Computed values

* CoNiAl2 (P4mm): MACE-MPA-0 (machine-learned potential) softest optical mode frequency at q = 0 (negative if unstable) 148.4 cm^-1
* K2MnO3 (Cmcm): PBE+U lattice parameter a 10.07 Å, b-axis lattice constant 6.944 Å, c lattice constant 5.479 Å
* Ba₂CaNb₃O₉ (Cmmm, no. 65): MACE-MPA-0 (machine-learned potential) G_Hill 59.03 GPa, Hill-averaged Young's modulus 158.2 GPa, Poisson's ratio (Voigt–Reuss–Hill average) 0.340, polycrystalline P-wave velocity 6.440 km s⁻¹, transverse sound velocity v_t of the polycrystalline aggregate 3.170 km s⁻¹, Debye temperature from elastic wave velocities 440.8 K
* TaMoN2 (Imm2): SCAN DOS within ~0.2 eV of E_F 0.334 states/eV per atom, ⟨v_F⟩ 5.128 10⁵ m/s
* Au₃Ag₂In₂Sn₃ (C2/m, no. 12): PET-OMat-S (machine-learned potential) G_Hill 6.43 GPa, Hill-averaged Young's modulus 18.54 GPa
* La₂CrO₄ (I4/mmm, no. 139): DFT-PBEsol magnetization M 0.39 μB/atom
* Rb₂Ge₂Cl₃Br₃ (P4̄m2, no. 115): DFT (LDA) average volume per atom 28.8 Å³ per atom
* CrF₂ (P2₁/c, no. 14): r²SCAN0 calculated band gap 5.03 eV